Computed values

PBEsol + Landauer transport gives asymmetric coincidence boundary in fcc Ir (Σ27, 35.4°, (1 -4 1)∥(-11 -4 5)) with an C interstitial (148 sites prescreened with a machine-learned potential, this one at rank 76 from the most stable, 1.06 solute atoms per square nanometre) (remark: the same calculation in r2SCAN missed its lab check on pure metals' clean boundaries; the solute changed the boundary's structure) a specific resistance added to the clean boundary's of 0.054 fΩ m², a specific resistance of 0.665 fΩ m², a mean electron reflection probability (incident from the (1 -4 1) grain) of 58.0 %, a mean electron reflection probability (incident from the (-11 -4 5) grain) of 57.3 % and a Landauer conductance per area of 0.8676 ×10¹⁵ S/m².

r2SCAN+rVV10 gives C2H4 adsorbed on a free monolayer of WS2 (coverage 0.72 per nm², intact) a deformation energy of the surface of 0.00 eV, a deformation energy of the adsorbate of 0.00 eV, an interaction energy of the deformed adsorbate and surface of -0.19 eV, a nonlocal dispersion term of the adsorption energy of -0.14 eV, a zero-point energy change on adsorption of 0.02 eV and a highest harmonic wavenumber of the adsorbate of 3216 cm-1.

r²SCAN gives an O atom (neighbours Ga at 1.90 Å (which has 5 O), Ga at 2.00 Å (5 O), In at 2.16 Å (4 O); 3.54 Å from the defect) at an O vacancy with one H 3.7 Å away (charge 0; as H on metal; the missing O was bonded to 2 In and 1 Ga; the metals nearest to the vacant site are In at 2.0 Å, Zn at 2.2 Å, Zn at 2.6 Å, Zn at 2.7 Å and Ga at 2.9 Å) in amorphous InGaZnO4 generated with a cooling rate of 270 K/ps (remark: not checked against measurements; a learned potential made the glass; it may ionize in a larger cell) an isotropic ¹⁷O hyperfine coupling of -65.3 MHz, a principal ¹⁷O hyperfine value (smallest in size) of -54.4 MHz, a principal ¹⁷O hyperfine value (middle in size) of -54.8 MHz and a principal ¹⁷O hyperfine value (largest in size) of -86.6 MHz.

r²SCAN predicts that Sb on the Y site in cubic yttrium oxide [Ia-3, No. 206] (Y site surrounded by 6 O atoms averaging 2.28 Å away, m_tot(q = +2) = 0 μB, m_tot(q = +1) = 1 μB) (remark: one charge is never the lowest (negative U); this method missed its lab check) has a transition level above valence band (+2/+1) of 2.86 eV and a transition level below conduction band (+2/+1) of 1.82 eV.

r²SCAN gives an O atom (bonded to 2 Ga and 2 Zn; 2.90 Å from the defect) at an O vacancy holding one H (charge -1; as H on metal; the missing O was bonded to 1 Ga and 2 Zn; nearest metals Zn at 1.5 Å, Zn at 2.1 Å, Ga at 2.7 Å, Ga at 2.9 Å and Ga at 3.4 Å) in amorphous gallium-zinc oxide (1:1 Ga:Zn) (remark: such values missed their lab check; a learned potential made the glass; metals trap two of the electrons) a quadrupole coupling C_Q of ¹⁷O of 3.43 MHz and a field-gradient asymmetry η of 0.23.

PBEsol ΔSCF on r2SCAN+rVV10 geometries gives a Si atom (in SiH3; bonded to 3 H, and to O of the surface) of reacted Si2H6 (split into SiH3 (on O) and SiH3 (on La)) on clean h-La2O3(0001) surface (adsorbate coverage of 0.83 per nm²) (remark: its lab check passed, but had no case like this; other products may be lower; a little less sure, as it converged slowly) a core-level Si 2p3/2 binding energy (from the vacuum level of the adsorbate-free surface, calibrated to one measured line) of 105.71 eV.

ωB97M-V//r2SCAN+rVV10 predicts that SiMe2(NMe2)2 adsorbed on 4H-SiC(0001), with one H on each top Si atom (coverage 1.02 per nm², intact) (remark: not checked against measurements) has an adsorption energy (negative if bound) of -0.52 eV.

r2SCAN+rVV10 on r2SCAN geometries gives an extra Ni atom in amorphous MgAl2O4 (charge +1, mean over cells) (remark: not checked against measurements; a learned potential made the glass) a barrier to migrate 10 Å from its lowest site of 1.77 eV.

optB86b-vdW on r2SCAN geometries predicts that vacancy-mediated Mg diffusion in cubic AlIr [Pm-3m, No. 221] (substitutional on the Al site, paired with V_Al) (remark: not checked against measurements) has a solute-vacancy binding energy (positive if they attract) of -0.12 eV.

r2SCAN+rVV10 predicts that the reaction Al(acac)3* → Al vacancy + Al(acac)3(g) at a top Al atom (originally bonded to 6 F) on α-AlF3(01-12) at its sixfold site (1.92 nm² cell) (remark: not checked against measurements; a state may be metastable; crowded by its periodic images) has a desorption energy of the etch product of 5.01 eV.

r2SCAN molecular dynamics predicts that a struck As lattice atom in cubic aluminum arsenide [F-43m, No. 216] (144-atom simulation box at 0 K, 4 bonded Al neighbours, impulse along [-0.08 -1 -0.75] at 33° to the direction towards one of them, As atom 4.0 Å forward along the recoil axis and 0.6 Å off it) has a farthest excursion of the struck atom (after a recoil of 6.91 eV) of 1.61 Å, a farthest excursion of the struck atom (after a recoil of 8.29 eV) of 1.86 Å, a farthest excursion of the struck atom (after a recoil of 9.95 eV) of 2.17 Å, a farthest excursion of the struck atom (after a recoil of 11.9 eV) of 2.59 Å, a farthest excursion of the struck atom (after a recoil of 14.3 eV) of 3.41 Å and a farthest excursion of the struck atom (after a recoil of 17.2 eV) of 3.64 Å.

PBEsol in Quantum ESPRESSO on r2SCAN+rVV10 geometries predicts that a shorted capacitor of polar (Pca21) Hf0.5Zr0.5O2 (001) between SrO-ended SrVO3(001) electrodes (8 cation planes thick, ordered alloy, cubic perovskite SrVO3 strained to fit the film, abrupt single-domain model, polarization counted from cubic fluorite) (remark: the same calculation in HSE06 missed its lab check; the electrode is strained by up to 6.8%; sensitive to spin) has an electron barrier (interface that the polarization points away from) of 1.29 eV, an electron barrier (interface that the polarization points toward) of 2.02 eV, a hole barrier (interface that the polarization points away from) of 2.76 eV and a hole barrier (interface that the polarization points toward) of 2.03 eV.

r²SCAN gives an ordered alloy with iron at a site fraction x = 1/16 on the molybdenum sublattice of molybdenum [Im-3m, No. 229] (charge-neutral Mo15Fe cell with Pm-3m symmetry, uniaxial tensile loading along [100], all other stress components relaxed to zero) a true tensile stress (at 12.5% tensile strain) of 27.8 GPa, a true tensile stress (at 13.8% tensile strain) of 27.5 GPa and a true tensile stress (at 15% tensile strain) of 26.7 GPa.

HSE06 gives a pair made of Ge on the Al site and Ge on the Al site in aluminum nitride (charge +1, spin 1/2, about Cs symmetry, nucleus: Ge with 4 N at 1.94 to 2.20 Å, part of the defect and with the most spin) (remark: this charge is never the stable one; the isotropic part lacks core polarization) an isotropic ⁷³Ge hyperfine coupling a of -777 MHz and an axial ⁷³Ge hyperfine coupling b (A∥ = a + 2b) of -6.88 MHz.

HSE06-D3(BJ)//r2SCAN+rVV10 predicts that the etch step Cl(g) → Cl (on the site's own Ge), with none of the surface's bonds parted, though Ge-Ge is stretched to 3.0 Å (the first reaction of Cl• near the Ge-Si dimer bond of (*Ge)2(*SiCl)GeCl) on (100)-(2×1) Si0.5Ge0.5 with one Cl on each dimer atom (site Ge initially bonded to Cl (2.16 Å), Ge (2.44 Å), Ge (2.45 Å) and Si (2.47 Å), 1.22 nm² cell) (remark: this method missed its lab check on barriers; another bond may react more easily; its electronic state is in doubt; one random arrangement of the alloy; semilocal DFT tends to lower or remove radicals' barriers; the etchant has already bound at the start; the saddle may be that of another motion) has an activation barrier (from the start of the path) of 0.36 eV.

BEEF-vdW on rescaled rev-vdW-DF2 geometries predicts that one iridium atom incorporated on the titanium sublattice of Ti5Si3 at 5.1 Å below the Si/Ti-terminated (0001) face (remark: the same calculation in rev-vdW-DF2 missed its lab check on pure metals) has a substitution energy (Ir taken from solid Ir, Ti returned to solid Ti) of 0.36 eV.

TASK gives Ta-on-Hf substitutional defect near the amorphous HfO2/amorphous SiO2 heterointerface (a-HfO2 side, 0.1 Å from interface 2, site with 7 O nearest neighbors) (remark: one site in one model; a metastable level in HSE06; includes a wider rearrangement of the stack; not converged with the cell's size; the same calculation in HSE06 missed its lab check) a transition level above valence band of amorphous HfO2 (-1/-2) of 4.10 eV and a transition level above valence band of amorphous HfO2 (-2/-3) of 3.97 eV.

r2SCAN+rVV10 predicts that a top Hf atom (originally bonded to 6 F) carrying 3 H (the surface has 3 F fewer) on HfF4(-111) (lateral cell area of 1.78 nm²) has a Bader charge of the Hf atom of 2.67 e, a total Bader charge of the ligands of -1.63 e, an outward displacement of the Hf atom of -0.37 Å, a length of the Hf atom's shortest bond to the surface of 2.09 Å and a number of the Hf atom's remaining bonds to the surface of 2.

r²SCAN gives a freestanding nanowire (growth direction [10-10], diameter 0.58 nm) of hexagonal tantalum disilicide [P6_222, No. 180] (periodic Ta5Si10 cell of 15 atoms, competing spin-polarized solution, site moments reaching 0.04 μ_B and adding up to 0.18 μ_B per cell) (remark: not checked against measurements; partly reconstructed from the ideal cut; another spin state competes) a ballistic conductance per cross-sectional area (300 K, current along the wire) of 0.483 ×10¹⁵ S/m².

r2SCAN+rVV10 predicts that orthorhombic antipolar ZrO2 (space group No. 61, Pbca) containing terbium on 6.25% of its cation sites and charge-balancing oxygen vacancies on 1.56% of its O sites (unstressed, disorder represented by a single Zr30Tb2O63 quasirandom cell) (remark: not checked against measurements) has a shortest edge of the pseudocubic cell of 5.051 Å, a middle edge of the pseudocubic cell of 5.115 Å and a longest edge of the pseudocubic cell of 5.275 Å.

r²SCAN predicts that an O atom (bonded to 2 In and 1 Zn; 3.03 Å from the defect) at an O vacancy (charge 0; the missing O was bonded to 2 In and 2 Zn; nearest metals In at 1.2 Å, Zn at 2.0 Å, In at 2.5 Å, Zn at 2.7 Å and Zn at 3.6 Å) in amorphous indium-zinc oxide (1:5 In:Zn) (remark: not checked against measurements; a learned potential made the glass; with the core hole its sign may differ) has an initial-state O 1s binding-energy shift (relative to its element's mean in the defect-free film) of -0.49 eV and an initial-state O 1s binding-energy shift (relative to the same atom without the defect) of -0.02 eV.

DD-PBE0 predicts that substitutional Cl on the O site in amorphous In-Ga-O (In:Ga = 1:1) (remark: a learned potential made the glass; not checked against measurements; a lower hop is often missed; one hop doesn't show how mobile it is) has a standard deviation over sites of the lowest single-hop barrier (charge +1, Cl moves to another place) of 0.69 eV.

transition-state theory on r2SCAN+rVV10 predicts that the reaction Si-O + NH3 → Si-NH2 + H-O of one molecule with one Si-O bond in amorphous Zn2SiO4 (at one 1.6 Å bond picked for a low transition state, with the attacked Si bonded to 4 O, and the leaving O to 1 Si and 1 Zn at an angle of 109° to the bond) (remark: not checked against measurements; a learned potential made the glass; other bonds change too; the search is unsure in glasses with a metal; includes the molecule's move from another atom, where it may react more easily; leaves out any barrier to the bond's final parting; no tunnelling or back reaction) has a log10 of the rate constant in s⁻¹ (once the molecule is beside the bond, 400 °C) of 5.1 and a log10 of the rate constant in s⁻¹ (once the molecule is beside the bond, 900 °C) of 8.5.

LAK on r2SCAN geometries predicts that an O atom (bonded to 1 In and 3 Zn; 3.15 Å from the defect) at an O vacancy (charge 0; the missing O was bonded to 1 In and 3 Zn; nearest metals In at 1.9 Å, Zn at 2.0 Å, Zn at 2.3 Å, Zn at 2.4 Å and In at 2.9 Å) in amorphous indium-zinc oxide (1:1 In:Zn) (remark: such values missed their lab check; a learned potential made the glass; it may ionize in a larger cell) has a quadrupole coupling C_Q of ¹⁷O of -1.51 MHz.

r²SCAN predicts that C on O's site next to C on O's site in α-Al2O3 [R-3c] (in its lowest form at each charge) (remark: not checked against measurements) has a relaxation volume (charge +2, Fermi level at the valence band top) of 11.4 Å³, a relaxation volume (charge +2, Fermi level at the conduction band bottom) of 27.3 Å³, a slope of the formation energy with tensile biaxial strain in the (001) plane (charge +2, Fermi level at the valence band top) of -164 meV/%, a slope of the formation energy with tensile strain under uniaxial stress along [100] (charge +2, Fermi level at the valence band top, minimum over orientations) of -86 meV/% and a slope of the formation energy with tensile strain under uniaxial stress along [100] (charge +2, Fermi level at the valence band top, maximum over orientations) of -43 meV/%.

rev-vdW-DF2 gives H loss from SiH3Cl* to give SiH2Cl* and H* on the Si-terminated (112) facet of tetragonal-phase WSi2 already carrying 8.0 Cl adatoms per nm² (simulation cell of 1.24 nm² in the surface plane) (remark: the layer has a lower arrangement that the search missed; the surface itself rearranges; the layer rearranges into a higher form than its reference, and a lower one may exist; may include a further rebuilding of the surface) a Si-H distance in the transition state (breaking bond) of 2.12 Å, a magnitude of the transition state's imaginary frequency (rigid slab) of 286 cm-1, a net Bader charge on the adsorbate in the transition state of -0.25 e and a zero-point correction to the forward barrier of -0.07 eV.

HSE06 on r2SCAN geometries predicts that a Zn atom (bonded to 4 O; 3.15 Å from the defect) at interstitial H (charge +1; as a hydroxyl; nearest metals Ga at 2.4 Å, Ga at 2.6 Å, Zn at 2.6 Å, Ga at 2.6 Å and Zn at 3.2 Å) in amorphous gallium-zinc oxide (2:1 Ga:Zn) (remark: such values missed their lab check; a learned potential made the glass) has a quadrupole coupling C_Q of ⁶⁷Zn of 13.6 MHz.

HSE06-D3(BJ)//r2SCAN+rVV10 predicts that a neutral Zn atom on In's site in clean InAs(001)-β2(2×4) (2.96 nm² cell) (remark: r2SCAN+rVV10 missed its lab check; a carrier lies partly on the slab's underside; its electronic state is in doubt; may include the trapping of the dopant's carrier) has a segregation energy from the sixth atomic layer to the second atomic layer (a fourfold site) (negative if favourable) of 0.04 eV, a segregation energy from the sixth atomic layer to the second atomic layer (a threefold site) (negative if favourable) of -0.37 eV and a segregation energy from the sixth atomic layer to the fourth atomic layer (negative if favourable) of -0.27 eV.

HSE06 predicts that near-interface H interstitial in Al2O3/Ge(001) (2.2 Å into the Ge from interface 2, the lower (001) face of Ge against Al2O3, bonded to 1 O at charge +1, bonded to 1 Ge at charge -1) (remark: one site in one model; its depth differs with its charge) has a net spin moment (charge state +1) of 0.00 μB, a length of the H atom's shortest bond, to O (charge state +1) of 0.971 Å and an intrinsic atomic orbital (IAO) charge of the H atom (charge state +1) of 0.38 e.

LAK on r2SCAN geometries gives an O atom (bonded to 3 In and 1 Zn; 3.45 Å from the defect) at an O vacancy (charge 0; the missing O was bonded to 2 In and 2 Ga; nearest metals In at 1.9 Å, Ga at 2.1 Å, Ga at 2.2 Å, In at 2.4 Å and Zn at 2.9 Å) in amorphous In-Ga-Zn oxide (In:Ga:Zn = 2:1:2) (remark: such values missed their lab check; a learned potential made the glass; it may ionize in a larger cell) a quadrupole coupling C_Q of ¹⁷O of 4.14 MHz.

PBEsol ΔSCF on r2SCAN geometries predicts that a pair made of In on the Ga site and Ge on the Ga site in beta-gallium oxide (charge +1, on the Ga site with 4 O at 1.84 to 1.87 Å and the Ga site with 6 O at 1.94 to 2.07 Å, atom: Ge with 4 O at 1.76 to 1.78 Å, part of the defect) (remark: such values missed their lab check) has a core-level Ge 2p binding-energy shift (relative to Ge on Ga's site at charge +1) of -0.02 eV.

optB88-vdW//rev-vdW-DF2 predicts that the reaction Rh(CH2CHCHCH2)(Cp)* → Rh(CH2CHCHCH2)* + (Cp)* on Rh(111) precovered with 7.6 CO per nm² (simulation cell of 1.57 nm² in the surface plane) (remark: the same calculation in rev-vdW-DF2 missed its lab check on clean surfaces' barriers; an adsorbate's ring lies on the surface, and has nearly left its metal; the top lies below the separated reactants or products) has an activation barrier from the adsorbed reactant of -0.02 eV.